splitting of surface-bound CH3CH into surface-bound CH3 and CH on the Si-terminated (210) face of TiSi (b shortest, a longest); rev-vdW-DF2; length of the breaking C-C bond at the TS 2.21 Å; imaginary frequency of the transition state (magnitude, rigid slab) 418 cm-1; net Bader charge of the adsorbate at the transition state -1.51 e; E_ZPE(TS) − E_ZPE(IS) -0.11 eV
substrate-free film of 8 cation planes cut parallel to (100) from a halite-type MgO crystal (Fm-3m), 2×2 slab, coverage of 4 H2O per 35 Å² on each face; one-shot HSE06 on r²SCAN+rVV10 orbitals and geometries (remark: the same calculation in r2SCAN+rVV10 missed its lab check); γ_surf (mean of both faces, relative to the crystal and free H2O at 0 K) -0.27 J/m²; integral adsorption energy per H2O, starting from the uncovered film (negative for exothermic uptake) -0.686 eV
Ir(111) slab with a p(2×2) array of O adatoms in threefold fcc positions (¼ monolayer), C atom (in C4H12NSi; bonded to 3 H and Si; one of 2 alike) of reacted SiMe3(NMe2) (split into C4H12NSi (on Ir and O) and CH3 (on O)), surface coverage 0.98 nm⁻²; RPBE ΔSCF on r²SCAN+rVV10 geometries (remark: its lab check passed, but had no case like this; other products may be lower; the hole is probably overscreened in this small cell); C 1s XPS peak position on a Fermi-referenced binding-energy scale calibrated with one measured line 284.26 eV
amorphous In-Ga-Zn oxide (In:Ga:Zn = 3:1:2), O atom (neighbours Ga at 1.84 Å (which has 4 O), Zn at 1.94 Å (5 O), In at 2.33 Å (5 O), In at 2.36 Å (6 O)), defect-free, quenched sample 2, 1 eV broadening, energy scale calibrated to ZnO's measured peak; r²SCAN with half a core hole (remark: not checked against measurements; a learned potential made the glass); absolute height of the 1st of 4 peaks in the oxygen K-edge absorption spectrum 0.80 Mb; cross section at the 2nd of 4 maxima in the O K-edge NEXAFS 1.00 Mb; σ_peak (O K-edge XAS, peak 3 of 4) 1.19 Mb; photoabsorption cross-section σ at O K-edge peak 4 of 4 0.44 Mb
an adlayer of atomic O on Si-terminated Mo5Si3(110), 1.01 nm² cell; r²SCAN+rVV10//rev-vdW-DF2 (remark: not checked against measurements; the surface itself rearranges; lies above a mixture of thinner and denser layers in rev-vdW-DF2); adlayer formation energy per adsorbate at 13.9/nm², with gas-phase O2 as the reference state -3.46 eV; adlayer formation energy per adsorbate at 15.9/nm², with gas-phase O2 as the reference state -3.52 eV
HfO2(001) (monoclinic, hydroxylated, 7.6 bridging OH/nm²), band of the O-H stretch of OH bonded to three Hf (one mode per cell) at the reacting site after the step O-H* + HfCl4 → O-HfCl3* + HCl, simulation cell of 1.1 nm²; rev-vdW-DF2 (remark: not checked against measurements; the product may have lower forms); IR intensity per cell with the field normal to the surface 0.9 km/mol
CHOH(ads) → COH(ads) + H(ads) on Si-terminated RhSi(011) (MnP type, axes b < a < c); rev-vdW-DF2 (remark: not checked against measurements); reaction energy for separately adsorbed reactants and products 0.76 eV
zinc-blende aluminum arsenide, B_i, net charge +1 per defect, number density 1 x 10^20/cm^3, scattering by free charge carriers excluded; PBEsol (partly with r²SCAN force constants) + T-matrix and Boltzmann transport (remark: the same calculation in r2SCAN missed its lab check on dopants that give free carriers; the defect's scattering is probably a little low; from a small supercell, whose images affect the defect strongly; rough, as a distortion around the defect is nearly unstable; rough, as it relaxed to another structure than r2SCAN's; that move may be an artifact of one k-point); mean phonon-defect scattering rate τ⁻¹ at 0.5 THz from the force-constant perturbation VK alone 0.052 ns⁻¹; mean phonon-defect scattering rate τ⁻¹ at 1 THz from the force-constant perturbation VK alone 18 ns⁻¹; mean phonon-defect scattering rate τ⁻¹ at 1.5 THz from the force-constant perturbation VK alone 7.5 ns⁻¹; mean phonon-defect scattering rate τ⁻¹ at 2 THz from the force-constant perturbation VK alone 17 ns⁻¹; mean phonon-defect scattering rate τ⁻¹ at 3 THz from the force-constant perturbation VK alone 89 ns⁻¹; mean phonon-defect scattering rate τ⁻¹ at 4 THz from the force-constant perturbation VK alone 78 ns⁻¹
rhombohedral (R3m) InGaZnO4 in which 6.25% of the In is replaced by Si ([Si] = 7.7×10²⁰ cm⁻³), Ga/Zn layer-ordered crystal, periodic neutral dopants, pristine r2SCAN cell, no SOC; DFT-r2SCAN (remark: not checked against measurements); calculated EC − EV of the undoped host 1.746 eV
gaseous GeF2Cl, name: chlorodifluorogermyl radical; ωB97X-D3(BJ); center–ligand internuclear distance R(Ge–F) 1.728 Å; d(Ge–Cl) 2.134 Å; θ(Cl–Ge–F) 108 deg; bond angle ∠(F–Ge–F) 105 deg
gas-phase dissociative ionization e⁻ + GaBr3(NHMe2) → GaBr2(NHMe2) + Br⁺ + 2 e⁻; B2GP-PLYP-D3(BJ)//ωB97X-D3(BJ) (remark: not checked against measurements); thermodynamic threshold energy at 0 K 15.60 eV
cubic Laves phase Al2La, structure optimized with r2SCAN; DFT-r2SCAN; average Fermi velocity 4.75 ×10⁵ m/s
amorphous indium gallium zinc oxide with an atomic ratio of In:Ga:Zn = 2:2:1, In atom (with a share of the trapped electrons; neighbours O at 2.15, 2.18, 2.27, 2.31 and 2.39 Å; nearest metal In at 2.83 Å; 2.74 Å from the defect) at interstitial H (charge -1; as a hydroxyl; nearest metals Ga at 2.4 Å, In at 2.6 Å, In at 2.7 Å, In at 3.2 Å and In at 3.2 Å); DFT-r2SCAN (remark: such values missed their lab check, which had only other elements; a learned potential made the glass; metals trap two of the electrons, and in HSE06 such forms are almost never as stable as charge +1; includes a lasting rearrangement of the glass); ¹¹⁵In NMR quadrupolar coupling parameter C_Q -261 MHz; EFG asymmetry parameter η 0.29
HfZrO4 [Pc], interstitial H next to interstitial O, polar orthorhombic phase, Hf and Zr in alternate (001) planes, charge +1, at a 3-fold site of O, C1 symmetry, local vibrational mode: the highest of 4, mainly a stretch of O-H; PBEsol at r²SCAN's lattice; wave number within the harmonic approximation 3432 cm-1
bare, unpassivated NiSi(010) (space group No. 62, Pnma setting, b shortest), C atom (bonded to 2 H, C and S) of intact adsorbed EtSH, surface coverage 0.89 nm⁻²; PBEsol ΔSCF on r²SCAN+rVV10 geometries (remark: its lab check passed, but had no case like this; the thin slab distorts; the surface is metastable, as it has a lower form; at best metastable, as a reacted form is lower); C 1s XPS peak position on a Fermi-referenced binding-energy scale calibrated with one measured line 285.52 eV
amorphous indium gallium zinc oxide with an atomic ratio of In:Ga:Zn = 10:1:1, In atom (bonded to 5 O; 2.81 Å from the defect) at interstitial H (charge -1; as a hydroxyl; nearest metals In at 2.6 Å, In at 2.6 Å, In at 2.8 Å, In at 2.9 Å and In at 3.0 Å); HSE06 on r²SCAN geometries (remark: such values missed their lab check, which had only other elements; a learned potential made the glass; it may ionize in a larger cell; metals trap two of the electrons, and in HSE06 such forms are almost never as stable as charge +1; includes a lasting rearrangement of the glass); ¹¹⁵In NMR quadrupolar coupling parameter C_Q 167 MHz
bare (110) face of tungsten, reaction ZrCl4 → ZrCl3* + Cl* at a full inhibitor layer of butanethiol (bound by BuSH → C4H9* + S* + ½ H2; 2.7 per nm²), 1.48 nm² surface unit cell, gas-phase pressure of 10 Pa; transition-state theory on optB88-vdW//r²SCAN+rVV10 (remark: not checked against measurements; from a constrained structure, not a true saddle; the inhibitors move aside, over an unknown barrier; the product can fall back, so it assumes a further step that takes 1 s; the top may be a constrained point on the way into the layer; with estimated vibrations); log10 of the net rate per site in s⁻¹ at 150 °C, for this reaction in the absence of competing ones -3.5; log10 of the net rate per site in s⁻¹ at 250 °C, for this reaction in the absence of competing ones -5.3; log10 of the net rate per site in s⁻¹ at 350 °C, for this reaction in the absence of competing ones -6.6
argon–strontium neutral-atom pair in isolation, lowest-lying state found, central collision (b = 0), energy in the centre-of-mass frame; scalar-relativistic PBE0 (remark: not checked against measurements); turning-point distance for a collision energy of 1000 eV 0.543 Å; turning-point distance for a collision energy of 3000 eV 0.370 Å
beta-silicon nitride [No. 176], P_N, N(6h) site, q = 0, P relaxed off-center, defect concentration 1×10²⁰ cm⁻³; HSE06 (partly with r²SCAN force constants) + T-matrix and Boltzmann transport (remark: the same calculation in r2SCAN missed its lab check; this method makes the pure crystal's conductivity far too high); mean phonon-defect scattering rate at 2 THz (mass perturbation only) 0.051 ns⁻¹; mean phonon-defect scattering rate at 3 THz (mass perturbation only) 0.46 ns⁻¹; mean phonon-defect scattering rate at 4 THz (mass perturbation only) 1.2 ns⁻¹; mean phonon-defect scattering rate at 6 THz (mass perturbation only) 25 ns⁻¹; mean phonon-defect scattering rate at 8 THz (mass perturbation only) 36 ns⁻¹; mean phonon-defect scattering rate at 12 THz (mass perturbation only) 29 ns⁻¹
(305) symmetric tilt grain boundary with tilt axis [010] in C11b WSi2; DFT-r2SCAN (remark: not checked against measurements; a lower structure may exist); work of decohesion to relaxed, pristine free surfaces 3.52 J/m²
V (vanadium) [No. 229], (112) coherent twin boundary, offset in-plane from the ideal structure, fixed normal stress giving 3% compressive strain along the normal, incl. work against it; DFT-r2SCAN (remark: not checked against measurements; a lower, probably false magnetic state was set aside); fault energy per unit area 230 mJ/m²
Ga2O3 in the amorphous phase, O atom (bonded to 3 Ga; 2.66 Å from the defect) at interstitial H (charge -1; as H on metal; nearest metals Ga at 1.5 Å, Ga at 2.9 Å, Ga at 2.9 Å, Ga at 3.0 Å and Ga at 3.0 Å); LAK on r²SCAN geometries (remark: such values missed their lab check; a learned potential made the glass; usually not the lowest form at this charge; includes a lasting rearrangement of the glass); ¹⁷O QCC (C_Q) -4.95 MHz
InGaZnO4 (IGZO) [No. 10], (F_O–N_O) defect complex, Ga and Zn ordered in rows, charge 0, on the O site with 2 Ga at 1.88 to 2.15 Å and 2 Zn at 1.97 Å and the O site with 2 Ga at 1.89 to 1.90 Å and 2 Zn at 1.99 to 2.34 Å, atom: Ga with 1 N at 1.90 Å and 4 O at 1.90 to 2.32 Å, 1.9 Å from the defect; HSE06 ΔSCF on r²SCAN geometries (remark: such values missed their lab check, which had only other elements); change in gallium 2p binding energy from its perfect-crystal value -0.44 eV
polar orthorhombic (Pca21) ZrO2 with La on 6.25% of the cation sites, compensating vacancies on 1.56% of the O sites and uncompensated vacancies on 3.12% of the O sites, stress-free, one quasi-random Zr30La2O61 cell, single domain, axis 1 the long one and 3 along the polarization as counted from fluorite; DFT-HSE06 (remark: not checked against measurements); piezoelectric strain coefficient d33 -2.5 pm/V; piezoelectric strain coefficient d31 -3.7 pm/V; piezoelectric strain coefficient d32 -2.7 pm/V; piezoelectric strain coefficient d15 -4.1 pm/V; piezoelectric strain coefficient d24 6.3 pm/V; effective piezoelectric coefficient d33,f of a clamped film along c -4.47 pm/V
V_O–N complex near the a-SiO2/a-InGaZnO4 interface, 6.4 Å from interface 1 on the amorphous InGaZnO4 side; HISS (remark: one site in one model; the glass itself may hold the carrier; includes a wider rearrangement of the stack; an unsure charge correction; the same calculation in HSE06 missed its lab check); E(+4/-1) − EV, with EV of amorphous InGaZnO4 2.74 eV
gas-phase ion-pair formation e⁻ + SiMeEt → SiEt⁺ + CH3⁻ + e⁻; B2GP-PLYP-D3(BJ)//ωB97X-D3(BJ) (remark: not checked against measurements); thermodynamic threshold energy at 0 K 9.89 eV
polar orthorhombic (Pca21) HfO2 with Sc on 6.25% of the cation sites and W on 3.12% of the cation sites, stress-free, one quasi-random Hf29Sc2WO64 cell, single domain, axis 1 the long one and 3 along the polarization as counted from fluorite; DFT-PBEsol (remark: not checked against measurements); piezoelectric strain coefficient d33 -2.0 pm/V; piezoelectric strain coefficient d31 -3.6 pm/V; piezoelectric strain coefficient d32 -1.9 pm/V; piezoelectric strain coefficient d15 -3.1 pm/V; piezoelectric strain coefficient d24 7.6 pm/V; effective piezoelectric coefficient d33,f of a clamped film along c -3.64 pm/V
OH adsorbed on Si(100)-(2×1), with one F on each dimer atom, coverage 0.85 per nm², intact; RPBE-D3//r²SCAN+rVV10 (remark: not checked against measurements; at best metastable, as a reacted form is lower in r2SCAN+rVV10; a bond of the surface opens); Ead (negative values indicate attraction to the surface) -2.81 eV
amorphous indium gallium zinc oxide with an atomic ratio of In:Ga:Zn = 2:3:1, Zn atom (bonded to 4 O; 3.22 Å from the defect) at interstitial H (charge -1; as H on metal; nearest metals Zn at 1.6 Å, Ga at 2.6 Å, Ga at 2.7 Å, Ga at 3.1 Å and Ga at 3.1 Å); DFT-r2SCAN (remark: such values missed their lab check; a learned potential made the glass; usually not the lowest form at this charge); QCC C_Q for Zn-67 -18.0 MHz; EFG asymmetry parameter η 0.79
NiAl (nickel monoaluminide) [No. 221], sodium diffusion via vacancies, substitutional on the Ni site, paired with V_Ni; DFT-r2SCAN (remark: this method missed its lab check; an upper bound); extrinsic diffusion activation energy (fixed vacancy concentration) 2.78 eV
erbium-doped TiO2 anatase (2 Er in place of titanium and 1 vacant oxygen site in 16 formula units), lowest-energy configuration found, zero stress, space group P1, axes of the ideal anatase cell with a ≤ b; DFT-PBEsol (remark: not checked against measurements; the anatase cell is probably only metastable; functionals disagree on whether it's polar; includes local shifts around the defects); mean Ti polar displacement along the a axis 0.008 Å; mean Ti polar displacement along the b axis 0.016 Å; mean polar off-centring of titanium along the c axis 0.008 Å
the gas-phase ligand exchange RuF5 + Si2H6 → RuHF4 + SiH3SiH2F; PW6B95-D3(BJ)//ωB97X-D3(BJ) (remark: not checked against measurements); ΔH‡(298 K) from separated reactants on the quartet surface -60.9 kJ/mol